compound; symmetry; functional; volume [Å³/atom]
monoclinic Mo4Te5Se3; Pm; r2SCAN+rVV10; 24.0
CsB3Se5; P21; r2SCAN+rVV10; 26.0
rhombohedral TiRaO3; R3m; r2SCAN meta-GGA; 13.9
rhombohedral Bi2Al9CaSb7Te; R3m; r2SCAN meta-GGA; 30.4
orthorhombic ZnCdTeBr2; Imm2; r2SCAN meta-GGA; 32.5
cubic Al2CuNi; Fm-3m; r2SCAN meta-GGA; 12.2
monoclinic ScPSe4; P21; HSE06 hybrid DFT; 28.8
trigonal ScLi2Cs3F8; P-3m1; r2SCAN meta-GGA; 17.9
orthorhombic V2SrO5; Pmmn; r2SCAN+U; 13.3
RbK3Hg4Sb4Te10Se2; Pm; r2SCAN meta-GGA; 38.0
tetragonal SnTh2N2; I4/mmm; r2SCAN+rVV10; 23.0
orthorhombic AlGaMgO4; Imma; r2SCAN meta-GGA; 9.7
triclinic GaIn15Zn4O4N16; P1; r2SCAN+rVV10; 14.5
hexagonal Al3OsTa2; P63/mmc; DFT (PBEsol); 15.2
trigonal Ti9In2N8; P-3m1; r2SCAN meta-GGA; 11.2
triclinic K6NaGeVO8; P-1; HSE06 hybrid DFT; 18.0